First-principles data

We ran rev-vdW-DF2 on MgK2H4 [I4/mmm, #139] and found that its D_calc is 1.64 g/cm³ and its energy relative to the most stable decomposition products is -4 meV atom⁻¹.